Simulation summary

- Si2As (R-3m): r2SCAN+rVV10 net moment 0.00 μB per atom
- cubic CoMn7 (Im-3m): r2SCAN net moment 0.71 μB per atom
- orthorhombic Pt3MgO6 (Cmmm): HSE06 theoretical band gap 1.35 eV
- orthorhombic V3Cu7Li2Te12(110) surface (Cmm2): r2SCAN surface energy 0.51 J/m²
- rhombohedral ZnYO2F (R3m): r2SCAN density 5.18 g/cm³, energy above competing phases 152 meV/atom, cohesive energy 5.46 eV/atom
- trigonal BaAs2O6(10-11) surface (P-31m): r2SCAN surface energy 0.62 J/m²
- rhombohedral NiCo6TiHf6MgSb8 (R3m), temperature: 300: Boltzmann equation in PET-MAD, on a structure that the potential relaxed and DFT didn't mean lattice thermal conductivity at 300 K by the Boltzmann equation in a learned potential 4.84 W/(m K), lattice thermal conductivity in its best direction at 300 K by the Boltzmann equation in a learned potential 6.35 W/(m K), lattice thermal conductivity in its worst direction at 300 K by the Boltzmann equation in a learned potential 1.83 W/(m K), ratio of the best direction's lattice thermal conductivity to the worst's at 300 K by the Boltzmann equation in a learned potential 3.46, mean lattice thermal conductivity with one isotope of each element at 300 K by the Boltzmann equation in a learned potential 4.88 W/(m K), mean width of the phonons, as a share of their frequency, at 300 K by the Boltzmann equation in a learned potential 0.79 %
- orthorhombic BeMgTe2 (Pna21): HSE06 net moment 0.00 μB per atom
- beta-K2SO4-type ZnRb2Br4: r2SCAN+rVV10 net moment 0.00 μB per atom
- Mg4VO5 (I4/m), temperature: 300, grain: 20: r2SCAN+U share of the heat-carrying phonons' scattering that is by four-phonon collisions at 300 K by the Boltzmann equation in r2SCAN+U 5.9 %, free path beyond which half of the heat is carried at 300 K by the Boltzmann equation in r2SCAN+U 72.1 nm
- orthorhombic InCsSb4 (Pnma), temperature: 300, bands: hse06, carriers: electrons, doping: 19: strained cells' stresses (r2SCAN) longitudinal modulus, as AMSET was given it 39 GPa
- cubic TiRu2Ge (Fm-3m): LAK theoretical excess of the least direct gap over the band gap in LAK 0.38 eV